Simulation summary

Within r²SCAN, with a core hole, YAuO₂ in R-3m, no. 166 is found to have an average O 1s binding energy (core-hole method) of 529.01 eV and a site-to-site spread in O 1s binding energy (max − min) of 0.00 eV.